Simulation summary

## Ag2BeGeS4 (I-4)
DFT-r2SCAN results
G-modulus: 22.2 GPa
modulus of elasticity in tension: 60.3 GPa
Poisson's ratio (μ): 0.36
crystal density: 4.47 g/cc
K: 70.4 GPa
universal anisotropy: 0.61

## Ti4CuZn5 (P4/mmm, no. 123)
DFT-r2SCAN results
G-modulus: 68.1 GPa
modulus of elasticity in tension: 171 GPa
Poisson's ratio (μ): 0.26
crystal density: 6.54 g/cc
K: 118 GPa
universal anisotropy: 0.97

## tetracarbonyldichloroosmium(II) (C2/c, no. 15)
r2SCAN+rVV10 results
G-modulus: 7.1 GPa
modulus of elasticity in tension: 17.9 GPa
Poisson's ratio (μ): 0.25
crystal density: 3.28 g/cc
K: 11.8 GPa
universal anisotropy: 0.85

## LaPt2Cu3 (Cmmm, no. 65)
DFT-r2SCAN results
G-modulus: 62.8 GPa
modulus of elasticity in tension: 165 GPa
Poisson's ratio (μ): 0.32
crystal density: 12.1 g/cc
K: 150 GPa
universal anisotropy: 0.15

## Sc3Pt5 (Cmmm, no. 65)
DFT-r2SCAN results
G-modulus: 43.5 GPa
modulus of elasticity in tension: 120 GPa
Poisson's ratio (μ): 0.38
crystal density: 13.8 g/cc
K: 169 GPa
universal anisotropy: 1.8

## TaRhPdPt (I-4m2, no. 119)
DFT-r2SCAN results
G-modulus: 110 GPa
modulus of elasticity in tension: 291 GPa
Poisson's ratio (μ): 0.32
crystal density: 16.1 g/cc
K: 265 GPa
universal anisotropy: 0.82

## MgAu6Sn (P4/mmm, no. 123)
DFT-r2SCAN results
G-modulus: 9.6 GPa
modulus of elasticity in tension: 28.0 GPa
Poisson's ratio (μ): 0.46
crystal density: 15.1 g/cc
K: 115 GPa
universal anisotropy: 1.5

## Ca2SnSe3 (P-3m1, no. 164)
r2SCAN+rVV10 results
G-modulus: 33.5 GPa
modulus of elasticity in tension: 83.3 GPa
Poisson's ratio (μ): 0.24
crystal density: 4.56 g/cc
K: 54.0 GPa
universal anisotropy: 0.90

## La3HfP5 (P63/mcm, no. 193)
DFT-r2SCAN results
G-modulus: 46.1 GPa
modulus of elasticity in tension: 116 GPa
Poisson's ratio (μ): 0.26
crystal density: 6.19 g/cc
K: 79.3 GPa
universal anisotropy: 0.05

## PtSn4 (P4/nbm, no. 125)
DFT-r2SCAN results
G-modulus: 22.6 GPa
modulus of elasticity in tension: 61.1 GPa
Poisson's ratio (μ): 0.35
crystal density: 9.27 g/cc
K: 68.4 GPa
universal anisotropy: 0.78

## LaGeTeO6 (P312)
DFT-r2SCAN results
G-modulus: 48.8 GPa
modulus of elasticity in tension: 131 GPa
Poisson's ratio (μ): 0.35
crystal density: 5.85 g/cc
K: 137 GPa
universal anisotropy: 0.80

## La2NiGaSi2 (Imm2)
DFT-r2SCAN results
G-modulus: 50.2 GPa
modulus of elasticity in tension: 127 GPa
Poisson's ratio (μ): 0.26
crystal density: 5.94 g/cc
K: 89.1 GPa
universal anisotropy: 0.21

## ScMg7 (I4/mmm, no. 139)
DFT-r2SCAN results
G-modulus: 17.6 GPa
modulus of elasticity in tension: 46.4 GPa
Poisson's ratio (μ): 0.32
crystal density: 1.96 g/cc
K: 42.3 GPa
universal anisotropy: 15

## YAgOSe (P4/nmm, no. 129)
DFT-r2SCAN results
G-modulus: 38.3 GPa
modulus of elasticity in tension: 99.7 GPa
Poisson's ratio (μ): 0.30
crystal density: 6.62 g/cc
K: 81.8 GPa
universal anisotropy: 0.70

## NbPd6In (P4/mmm, no. 123)
DFT-r2SCAN results
G-modulus: 79.6 GPa
modulus of elasticity in tension: 209 GPa
Poisson's ratio (μ): 0.31
crystal density: 11.3 g/cc
K: 183 GPa
universal anisotropy: 0.29

## Ti4CN2 (Cmcm, no. 63)
DFT-r2SCAN results
G-modulus: 155 GPa
modulus of elasticity in tension: 384 GPa
Poisson's ratio (μ): 0.24
crystal density: 5.19 g/cc
K: 250 GPa
universal anisotropy: 0.13

## HfPdAg (Cmcm, no. 63)
DFT-r2SCAN results
G-modulus: 58.8 GPa
modulus of elasticity in tension: 156 GPa
Poisson's ratio (μ): 0.33
crystal density: 12.4 g/cc
K: 154 GPa
universal anisotropy: 1.5

## CaScAlSiO6 (C2)
DFT-r2SCAN results
G-modulus: 67.2 GPa
modulus of elasticity in tension: 169 GPa
Poisson's ratio (μ): 0.26
crystal density: 3.35 g/cc
K: 112 GPa
universal anisotropy: 0.61

## Ta3Cr3N (Fd-3m, no. 227)
DFT-r2SCAN results
G-modulus: 141 GPa
modulus of elasticity in tension: 358 GPa
Poisson's ratio (μ): 0.27
crystal density: 12.8 g/cc
K: 257 GPa
universal anisotropy: 0.02

## ScPt5P (P4/mmm, no. 123)
DFT-r2SCAN results
G-modulus: 78.1 GPa
modulus of elasticity in tension: 210 GPa
Poisson's ratio (μ): 0.34
crystal density: 16.1 g/cc
K: 225 GPa
universal anisotropy: 0.75

## C18H12Lu2O14 (P-1, no. 2)
r2SCAN+rVV10 results
G-modulus: 14.7 GPa
modulus of elasticity in tension: 38.7 GPa
Poisson's ratio (μ): 0.32
crystal density: 2.80 g/cc
K: 26.5 GPa
universal anisotropy: 4.4

## ZrNi4Al3 (R-3m, no. 166)
DFT-r2SCAN results
G-modulus: 67.4 GPa
modulus of elasticity in tension: 177 GPa
Poisson's ratio (μ): 0.31
crystal density: 6.41 g/cc
K: 152 GPa
universal anisotropy: 0.89

## FeO(SO4) (C2/c, no. 15)
r2SCAN+U results
G-modulus: 37.7 GPa
modulus of elasticity in tension: 93.7 GPa
Poisson's ratio (μ): 0.24
crystal density: 3.42 g/cc
K: 59.1 GPa
universal anisotropy: 1.4

## CuRhF6 (P-31c, no. 163)
DFT-r2SCAN results
G-modulus: 41.4 GPa
modulus of elasticity in tension: 105 GPa
Poisson's ratio (μ): 0.26
crystal density: 5.19 g/cc
K: 72.6 GPa
universal anisotropy: 0.51